DFT results

With PBE+D3(BJ), we obtain for monoclinic Ga3 In3 S2 Se4 (Cm) (-1.5% biaxial strain in the (001) plane) a mean atomic volume of 25.1 Å3/atom.
Calculations on monoclinic Ge1 N2 O1 Si1 (Cm) (+1% biaxial strain in the (001) plane) with PBEsol yield a mean atomic volume of 13.0 Å3/atom.